| Formula | System | Functional | Remark | Result |
|---|---|---|---|---|
| clean Rh(111) single-crystal surface | ordered monolayer of the carboxylic acid C12H22O2 (R-COOH → RCOO* + ½ H2, R = undec-10-enyl), surface density 5.36 molecules per nm², 1 in each cell | BEEF-vdW on rev-vdW-DF2 geometries | this kind of calculation missed its lab check; such changes were mostly too negative | change in work function on coating -1.16 eV |
| clean Pd(111) single-crystal surface | ordered monolayer of the thiol C6H6S (R-SH → RS* + ½ H2, R = phenyl), surface density 5.09 molecules per nm², 2 in each cell | r2SCAN+rVV10 on rev-vdW-DF2 geometries | this kind of calculation missed its lab check; r2SCAN+rVV10's magnetism here may be an artefact; such changes were mostly too negative | change in work function on coating -2.19 eV |
| unfunctionalized GaN(10-10) | ordered monolayer of the phosphonic acid C11H25O3P (R-PO(OH)2 → RPO3H* + H*, R = undecyl, H* on a surface anion), surface density 3.04 molecules per nm², 1 in each cell | r2SCAN+rVV10 on rev-vdW-DF2 geometries | this kind of calculation missed its lab check; such changes were mostly too negative; protons moved, so the layer isn't quite the equation's product | change in work function on coating (the step in the vacuum level, with no band bending) 0.56 eV |
| bare rutile TiO2(110) | ordered monolayer of the phosphonic acid C11H23O3P (R-PO(OH)2 → RPO3H* + H*, R = undec-10-enyl, H* on a surface anion), 5.23 molecules per nm², 2 per cell | rev-vdW-DF2 | this kind of calculation missed its lab check; sensitive to the slab's thickness; such changes were mostly too negative; not every molecule is bonded to the surface; protons moved, so the layer isn't quite the equation's product | change in work function on coating (the step in the vacuum level, with no band bending) -1.16 eV |
| unfunctionalized NiAl(110) | ordered monolayer of the carboxylic acid C3H6O2 (R-COOH → RCOO* + ½ H2, R = ethyl), surface density 4.33 molecules per nm², 1 in each cell | rev-vdW-DF2 | this kind of calculation missed its lab check; such changes were mostly too negative | change in work function on coating -1.91 eV |
| bare Ni(111) | ordered monolayer of the sulfonic acid C4H10O3S (R-SO3H → RSO3* + ½ H2, R = butyl), 3.21 molecules per nm², 1 per cell | rev-vdW-DF2 | this kind of calculation missed its lab check; such changes were mostly too negative | change in work function on coating -0.08 eV |
| clean Ag(111) single-crystal surface | ordered monolayer of the amine C10H6F17N (R-NH2 → RNH2*, R = 1H,1H,2H,2H-perfluorodecyl), surface density 2.32 molecules per nm², 1 in each cell | r2SCAN+rVV10 on rev-vdW-DF2 geometries | this kind of calculation missed its lab check; such changes were mostly too negative | change in work function on coating -0.93 eV |
| bare α-Al2O3(1-102) | ordered monolayer of C6H6O (R-OH → RO* + H*, R = phenyl, H* on a surface anion), 4.11 molecules per nm², 2 per cell | BEEF-vdW on rev-vdW-DF2 geometries | this kind of calculation missed its lab check; such changes were mostly too negative | change in work function on coating (the step in the vacuum level, with no band bending) -0.10 eV |
| bare TiN(100) | ordered monolayer of the thiol C6H5F9S (R-SH → RS* + ½ H2, R = 1H,1H,2H,2H-perfluorohexyl), 3.2 molecules per nm², 2 per cell | r2SCAN+rVV10 on rev-vdW-DF2 geometries | this kind of calculation missed its lab check; such changes were mostly too negative | change in work function on coating 2.18 eV |
| bare tetragonal SrTiO3(001), TiO2-ended | ordered monolayer of the thiol C6H6S (R-SH → RS* + H*, R = phenyl, H* on a surface anion), surface density 2.2 molecules per nm², 2 in each cell | rev-vdW-DF2 | this kind of calculation missed its lab check; such changes were mostly too negative | change in work function on coating (the step in the vacuum level, with no band bending) 0.39 eV |
| bare θ-TaN(0001), ending in Ta | ordered monolayer of the carboxylic acid C13H26O2 (R-COOH → RCOO* + ½ H2, R = dodecyl), 4.48 molecules per nm², 1 per cell | r2SCAN+rVV10 on rev-vdW-DF2 geometries | this kind of calculation missed its lab check; such changes were mostly too negative; a carboxylate has bent over, and binds through its carbon too | change in work function on coating -2.55 eV |
| clean Nb(110) single-crystal surface | ordered monolayer of the phosphonic acid C6H7O3P (R-PO(OH)2 → RPO3H* + ½ H2, R = phenyl), surface density 4.34 molecules per nm², 2 in each cell | BEEF-vdW on rev-vdW-DF2 geometries | this kind of calculation missed its lab check; such changes were mostly too negative | change in work function on coating -2.36 eV |